When the (La_Zr–Ta_Hf) defect complex in ordered Hf₀.₅Zr₀.₅O₂ (Pc, monoclinic) (polar orthorhombic phase, alternating Hf/Zr (001) layers, charge state -1, S = 1/2, approximately C1 symmetry) is calculated with DD-PBE0 on HSE06 geometries, the net spin on all the Hf atoms is 0.01 electrons, the net spin on all the La atoms is 0.00 electrons, the net spin on all the O atoms is 0.23 electrons, the net spin on all the Ta atoms is 0.67 electrons and the net spin on all the Zr atoms is 0.08 electrons.

We ran DD-PBE0 on HSE06 geometries on the (Si_Hf–V_O) defect complex in hafnon (HfO₄Si) (net charge +1, electron spin 1/2, roughly Cs local symmetry) (remark: this charge is never the stable one) and found that its net spin on all the Hf atoms is 0.07 electrons, its net spin on all the O atoms is 0.33 electrons and its net spin on all the Si atoms is 0.60 electrons.

We ran hybrid DFT (HSE06) on the (La_Hf–Zr_Hf) defect complex in monoclinic HfO₂ (Q = +1, S = 1, ~C1) and found that its net spin on all the Hf atoms is -0.04 electrons, its net spin on all the La atoms is 0.04 electrons, its net spin on all the O atoms is 2.03 electrons and its net spin on all the Zr atoms is -0.03 electrons.

When the (Hf_La–Oᵢ) defect complex in hexagonal La₂O₃ (defect charge +2, electron spin 1/2, point symmetry ~C1) is calculated with DD-PBE0 on HSE06 geometries, the net spin on all the Hf atoms is -0.01 electrons, the net spin on all the La atoms is -0.01 electrons and the net spin on all the O atoms is 1.02 electrons.